First-principles data

Pb1 S6 Zn5 [P3m1, trigonal], on the lattice of HgZn5S6 by HSE06+D3(BJ) -> theoretical smallest direct gap 2.021 eV
Hf1 O8 Ti1 Zr2 [I-42m, tetragonal], +3% uniaxial strain along [100] by r2SCAN -> theoretical smallest direct gap 3.902 eV
Ag1 Au1 Bi2 K4 [C2/m, monoclinic], -1% biaxial strain in the (100) plane by HSE06@PBE -> theoretical smallest direct gap 1.717 eV
O6 Pb2 Sn1 Ti1 [Imm2, orthorhombic] by rSCAN -> theoretical smallest direct gap 3.046 eV
cristobalite-like boron orthophosphate by HSE06 -> theoretical smallest direct gap 9.371 eV
indium(III) phosphide, +2% biaxial strain in the (001) plane by PBEsol -> theoretical smallest direct gap 0.152 eV; vs experiment: unstrained InP (zinc blende, F-43m): band gap = 1.34 eV (300 K)
Mo2 S1 Se3 [P2/m, monoclinic], +1.5% shear strain between [010] and [001] by HSE06@PBE -> theoretical smallest direct gap 1.671 eV
O8 Si1 Sn2 Ti1 [P-1, triclinic] by PBEsol -> theoretical smallest direct gap 1.995 eV